Simulation summary

(001) MnFe2Co2 surface [Immm], film thickness 6.1 Å by DFT-PBEsol (remark: doubtful) → mean distance to the nearest neighbour 2.378 Å, distance between the film's outermost nuclei 4.735 Å, shortest distance between two atoms 2.368 Å
geikielite (MgTiO3), (0001)-oriented surface, film thickness 13.9 Å by DFT-PBEsol → mean distance to the nearest neighbour 1.892 Å, distance between the film's outermost nuclei 11.95 Å, shortest distance between two atoms 1.839 Å
(10-10) Zn6As3BrCl2 surface [P31m], film thickness 18.5 Å by DFT-PBEsol → mean distance to the nearest neighbour 2.364 Å, distance between the film's outermost nuclei 17.23 Å, shortest distance between two atoms 2.299 Å
(100) Cs2PdI6 surface [I4/mmm], film thickness 18.5 Å by DFT-r2SCAN → mean distance to the nearest neighbour 2.980 Å, distance between the film's outermost nuclei 17.37 Å, shortest distance between two atoms 2.649 Å
(101) LaMn2Ge2 surface [I4/mmm], film thickness 11.3 Å by DFT-PBEsol → mean distance to the nearest neighbour 2.523 Å, distance between the film's outermost nuclei 10.29 Å, shortest distance between two atoms 2.366 Å
(010) MgZn2S3 surface [Cm], film thickness 5.7 Å by DFT (LDA) → mean distance to the nearest neighbour 2.267 Å, distance between the film's outermost nuclei 3.989 Å, shortest distance between two atoms 2.216 Å
hcp Cd [P63/mmc], (10-11) surface, 7.1 Å film by DFT-PBE → mean distance to the nearest neighbour 2.990 Å, shortest distance between two atoms 2.986 Å
güggenite (MgCu2O3), (010)-oriented surface, film thickness 9.5 Å by DFT-PBE → mean distance to the nearest neighbour 1.966 Å, distance between the film's outermost nuclei 7.654 Å, shortest distance between two atoms 1.910 Å